r2SCAN with spin–orbit coupling predicts that holes in MgZnO2 (I-42d) has a Seebeck coefficient at 300 K (doping 1e+18 per cm³) of 709 μV/K, a Seebeck coefficient at 300 K (doping 1e+19 per cm³) of 512 μV/K, a Seebeck coefficient at 300 K (doping 1e+20 per cm³) of 322 μV/K and a Seebeck coefficient at 300 K (doping 1e+21 per cm³) of 164 μV/K.
HSE06 with spin–orbit coupling gives electrons in KAlF4 (P4/mmm) a Seebeck coefficient at 300 K (doping 1e+18 per cm³) of -416 μV/K, a Seebeck coefficient at 300 K (doping 1e+19 per cm³) of -224 μV/K and a Seebeck coefficient at 300 K (doping 1e+20 per cm³) of -75 μV/K.
HSE06 with spin–orbit coupling predicts that free holes in HfSnO$_{4}$ (I4$_{1}$md) has a Seebeck coefficient at 300 K (doping 1e+18 per cm³) of 564 μV/K, a Seebeck coefficient at 300 K (doping 1e+19 per cm³) of 367 μV/K, a Seebeck coefficient at 300 K (doping 1e+20 per cm³) of 180 μV/K and a Seebeck coefficient at 300 K (doping 1e+21 per cm³) of 52 μV/K.
HSE06 with spin–orbit coupling gives n-type carriers in CaPtTeO$_{6}$ (P312) a Seebeck coefficient at 300 K (doping 1e+18 per cm³) of -629 μV/K, a Seebeck coefficient at 300 K (doping 1e+19 per cm³) of -432 μV/K, a Seebeck coefficient at 300 K (doping 1e+20 per cm³) of -243 μV/K and a Seebeck coefficient at 300 K (doping 1e+21 per cm³) of -106 μV/K.
r2SCAN with spin–orbit coupling gives n-type carriers in Rb$_{3}$PdF$_{5}$ (P4/mbm) (remark: The electrons are so heavy that they may hop rather than move in bands, which the calculation assumes) a Seebeck coefficient at 300 K (doping 1e+18 per cm³) of -798 μV/K, a Seebeck coefficient at 300 K (doping 1e+19 per cm³) of -600 μV/K, a Seebeck coefficient at 300 K (doping 1e+20 per cm³) of -401 μV/K and a Seebeck coefficient at 300 K (doping 1e+21 per cm³) of -196 μV/K.
HSE06 with spin–orbit coupling gives free holes in MoTe$_{2}$ (P$\bar{6}$m2) a Seebeck coefficient at 300 K (doping 1e+18 per cm³) of 506 μV/K, a Seebeck coefficient at 300 K (doping 1e+19 per cm³) of 315 μV/K, a Seebeck coefficient at 300 K (doping 1e+20 per cm³) of 165 μV/K and a Seebeck coefficient at 300 K (doping 1e+21 per cm³) of 48 μV/K.
HSE06 with spin–orbit coupling gives n-type carriers in Sr$_{2}$IrTaO$_{6}$ (C2/m) a Seebeck coefficient at 300 K (doping 1e+18 per cm³) of -574 μV/K, a Seebeck coefficient at 300 K (doping 1e+19 per cm³) of -380 μV/K, a Seebeck coefficient at 300 K (doping 1e+20 per cm³) of -203 μV/K and a Seebeck coefficient at 300 K (doping 1e+21 per cm³) of -51 μV/K.
r2SCAN with spin–orbit coupling predicts that free holes in LiYGa$_{4}$ (P$\bar{6}$m2) (remark: The undoped crystal's own electrons and holes change the coefficient by 10 μV/K or more up to 10²⁰ per cm³ at 300 K, up to 10²⁰ at 600 K and up to 10²⁰ at 900 K, and the second set's often at heavier doping and lower temperature too. Those values, of which some even have their sign reversed, hang on the overlap, and on giving electrons and holes the same relaxation time. r2SCAN can close a real gap. HSE06 gives these bands no gap) has a Seebeck coefficient at 300 K (doping 1e+18 per cm³) of -14 μV/K, a Seebeck coefficient at 300 K (doping 1e+19 per cm³) of -14 μV/K, a Seebeck coefficient at 300 K (doping 1e+20 per cm³) of -12 μV/K and a Seebeck coefficient at 300 K (doping 1e+21 per cm³) of 16 μV/K.
HSE06 with spin–orbit coupling gives holes in AgSO3F (P21) a Seebeck coefficient at 300 K (doping 1e+18 per cm³) of 709 μV/K, a Seebeck coefficient at 300 K (doping 1e+19 per cm³) of 511 μV/K, a Seebeck coefficient at 300 K (doping 1e+20 per cm³) of 312 μV/K and a Seebeck coefficient at 300 K (doping 1e+21 per cm³) of 115 μV/K.
r2SCAN with spin–orbit coupling predicts that free holes in BiP$_{3}$O$_{9}$ (C222$_{1}$) (remark: The holes are so heavy that they may hop rather than move in bands, which the calculation assumes) has a Seebeck coefficient at 300 K (doping 1e+18 per cm³) of 814 μV/K, a Seebeck coefficient at 300 K (doping 1e+19 per cm³) of 616 μV/K, a Seebeck coefficient at 300 K (doping 1e+20 per cm³) of 418 μV/K and a Seebeck coefficient at 300 K (doping 1e+21 per cm³) of 217 μV/K.
HSE06 with spin–orbit coupling gives free holes in ZnGe$_{2}$F$_{6}$ (C2/c) a Seebeck coefficient at 300 K (doping 1e+18 per cm³) of 582 μV/K, a Seebeck coefficient at 300 K (doping 1e+19 per cm³) of 385 μV/K, a Seebeck coefficient at 300 K (doping 1e+20 per cm³) of 196 μV/K and a Seebeck coefficient at 300 K (doping 1e+21 per cm³) of 52 μV/K.
r2SCAN with spin–orbit coupling predicts that free holes in Ca$_{5}$Ga$_{6}$O$_{14}$ (Cmc2$_{1}$) (remark: The holes are so heavy that they may hop rather than move in bands, which the calculation assumes) has a Seebeck coefficient at 300 K (doping 1e+18 per cm³) of 725 μV/K, a Seebeck coefficient at 300 K (doping 1e+19 per cm³) of 526 μV/K, a Seebeck coefficient at 300 K (doping 1e+20 per cm³) of 329 μV/K and a Seebeck coefficient at 300 K (doping 1e+21 per cm³) of 135 μV/K.
HSE06 with spin–orbit coupling gives negative charge carriers (e⁻) in perovskite CsCdF3 a Seebeck coefficient at 300 K (doping 1e+18 per cm³) of -382 μV/K, a Seebeck coefficient at 300 K (doping 1e+19 per cm³) of -194 μV/K and a Seebeck coefficient at 300 K (doping 1e+20 per cm³) of -58 μV/K.
HSE06 with spin–orbit coupling gives electrons in clinopyroxene ZnSiO3 (C2/c) a Seebeck coefficient at 300 K (doping 1e+18 per cm³) of -383 μV/K, a Seebeck coefficient at 300 K (doping 1e+19 per cm³) of -194 μV/K and a Seebeck coefficient at 300 K (doping 1e+20 per cm³) of -59 μV/K.
HSE06 with spin–orbit coupling predicts that n-type carriers in PbZrO$_{3}$ (Cm) has a Seebeck coefficient at 300 K (doping 1e+18 per cm³) of -382 μV/K, a Seebeck coefficient at 300 K (doping 1e+19 per cm³) of -192 μV/K and a Seebeck coefficient at 300 K (doping 1e+20 per cm³) of -58 μV/K.
r2SCAN with spin–orbit coupling gives n-type carriers in fluorite-type SrF$_{2}$ a Seebeck coefficient at 300 K (doping 1e+18 per cm³) of -412 μV/K, a Seebeck coefficient at 300 K (doping 1e+19 per cm³) of -220 μV/K and a Seebeck coefficient at 300 K (doping 1e+20 per cm³) of -72 μV/K.